DFT results

## amorphous SiO2 surface with an OH density of 4.1 nm⁻², reaction [C7H5O2]* + MoCl5 → Cl* + [C7H5O2]MoCl4 at a full inhibitor layer of benzoic acid (bound by PhCOOH + OH* → C7H5O2* + H2O; 3.4 per nm²), 1.45 nm² cell, gas at 10 Pa
transition-state theory on r2SCAN+rVV10 results
remark: not checked against measurements; one patch of a glass that a learned potential made; the slab has a lower form; with estimated vibrations
log10 of the net rate per site in s⁻¹ at 250 °C, ignoring competing reactions: -15.4
log10 of the net rate per site in s⁻¹ at 400 °C, ignoring competing reactions: -12.1
log10 of the net rate per site in s⁻¹ at 550 °C, ignoring competing reactions: -10.0

## amorphous HfO2 surface with an OH density of 6.7 nm⁻², reaction O-[C3H9Si]* + HfCp(OMe)3 → O-Hf(C5H5)(OMe)2* + [C3H9Si]OMe (HfCp(OMe)3 = (cyclopentadienyl)trimethoxohafnium) at a full inhibitor layer of (dimethylamino)trimethylsilane (bound by SiMe3(NMe2) + H* → SiC3H9* + C2H7N; 2.5 per nm²), 1.19 nm² cell, gas at 10 Pa
transition-state theory on optB88-vdW//r2SCAN+rVV10 results
remark: not checked against measurements; from a constrained structure, not a true saddle; one patch of a glass that a learned potential made; the separated products may be too high; with estimated vibrations
log10 of the net rate per site in s⁻¹ at 150 °C, ignoring competing reactions: -10.0
log10 of the net rate per site in s⁻¹ at 250 °C, ignoring competing reactions: -9.5
log10 of the net rate per site in s⁻¹ at 350 °C, ignoring competing reactions: -9.1

## clean copper (111) surface, reaction [C4H9S]* + Ru(acac)2(CO)2 → acac* + [C4H9S]Ru(acac)(CO)2 (Ru(acac)2(CO)2 = bis(acetylacetonato)dicarbonylruthenium) at a full inhibitor layer of butanethiol (bound by BuSH → C4H9S* + ½ H2; 6.1 per nm²), 1.48 nm² cell, gas at 10 Pa
transition-state theory on optB88-vdW//r2SCAN+rVV10 results
remark: not checked against measurements; a structure isn't fully relaxed; a surface atom is drawn up, over an unknown barrier; an inhibitor lifts off the surface, over an unknown barrier; from a constrained structure, not a true saddle; the final products' energy is unknown; with estimated vibrations
log10 of the net rate per site in s⁻¹ at 150 °C, ignoring competing reactions: -40.5
log10 of the net rate per site in s⁻¹ at 250 °C, ignoring competing reactions: -33.2
log10 of the net rate per site in s⁻¹ at 350 °C, ignoring competing reactions: -28.1

## clean molybdenum (110) surface, reaction C11H19O2* + H2 → Hthd + H* at a full inhibitor layer of 2,2,6,6-tetramethyl-3,5-heptanedione (enol) (bound by Hthd → C11H19O2* + ½ H2; 1.3 per nm²), 1.54 nm² cell, gas at 10 Pa
transition-state theory on r2SCAN+rVV10 results
remark: this method missed its lab check on layers' densities and losses; a bond of the adsorbed molecule is much longer than in the gas; a higher saddle may lie on the way
log10 of the net rate per site in s⁻¹ at 150 °C, ignoring competing reactions: -28.0
log10 of the net rate per site in s⁻¹ at 250 °C, ignoring competing reactions: -20.7
log10 of the net rate per site in s⁻¹ at 350 °C, ignoring competing reactions: -15.9
log10 of the net rate per site in s⁻¹ at 450 °C, ignoring competing reactions: -12.4

## bare TiN(100) slab, reaction Ru(EtCp)2 → C14H17Ru* + H* (by C-H scission, on the surface's metal atoms; Ru(EtCp)2 = bis(ethylcyclopentadienyl)ruthenium) at a full inhibitor layer of phenylphosphonic acid (bound by PhPO3H2 → PC6H6O3* + ½ H2; 4.5 per nm²), 1.78 nm² cell, gas at 10 Pa
transition-state theory on r2SCAN+rVV10 results
remark: not checked against measurements; from a constrained structure, not a true saddle; its electronic state is in doubt; the final products' energy is unknown; with estimated vibrations
log10 of the net rate per site in s⁻¹ at 150 °C, ignoring competing reactions: -34.6
log10 of the net rate per site in s⁻¹ at 250 °C, ignoring competing reactions: -28.1
log10 of the net rate per site in s⁻¹ at 350 °C, ignoring competing reactions: -23.7

## β-Si3N4(0001) with 6.0 OH and 6.0 NH per nm², carrying the product of O-H* + Ru(EtCp)(NC4H4) → O-Ru(EtCp)* + pyrrole, reaction Ru(EtCp)* + H2 → RuH(EtCp)* + H* (with that H on an atom that held the fragment), 1.50 nm² cell, gas at 10 Pa
transition-state theory on HSE06-D3(BJ)//r2SCAN+rVV10 results
remark: not checked against measurements; the product can fall back, so it assumes a further step that takes 1 s; the slab has a lower form
log10 of the net rate per site in s⁻¹ at 150 °C, ignoring competing reactions: -9.7
log10 of the net rate per site in s⁻¹ at 250 °C, ignoring competing reactions: -10.0
log10 of the net rate per site in s⁻¹ at 350 °C, ignoring competing reactions: -10.2
log10 of the net rate per site in s⁻¹ at 450 °C, ignoring competing reactions: -10.3

## clean ruthenium (0001) surface, reaction C4H7O2* + H2O → nPrCOOH + OH* at a full inhibitor layer of butanoic acid (bound by nPrCOOH → C4H7O2* + ½ H2; 6.3 per nm²), 1.57 nm² cell, gas at 10 Pa
transition-state theory on rev-vdW-DF2//r2SCAN+rVV10 results
remark: r2SCAN+rVV10 missed its lab check on layers' densities and losses; includes a rearrangement of the surface; the saddle may be that of another motion
log10 of the net rate per site in s⁻¹ at 150 °C, ignoring competing reactions: -7.7
log10 of the net rate per site in s⁻¹ at 250 °C, ignoring competing reactions: -4.8
log10 of the net rate per site in s⁻¹ at 350 °C, ignoring competing reactions: -3.1
log10 of the net rate per site in s⁻¹ at 450 °C, ignoring competing reactions: -2.4

## clean tungsten (110) surface, reaction [C6H6N]* + HfI4 → I* + [C6H6N]HfI3* at a full inhibitor layer of aniline (bound by aniline → C6H6N* + ½ H2; 2.7 per nm²), 1.48 nm² cell, gas at 10 Pa
transition-state theory on rev-vdW-DF2//r2SCAN+rVV10 results
remark: not checked against measurements; from a constrained structure, not a true saddle; the product can fall back, so it assumes a further step that takes 1 s; the top may be a constrained point on the way into the layer; with estimated vibrations
log10 of the net rate per site in s⁻¹ at 150 °C, ignoring competing reactions: 0.4
log10 of the net rate per site in s⁻¹ at 250 °C, ignoring competing reactions: -2.4
log10 of the net rate per site in s⁻¹ at 350 °C, ignoring competing reactions: -4.3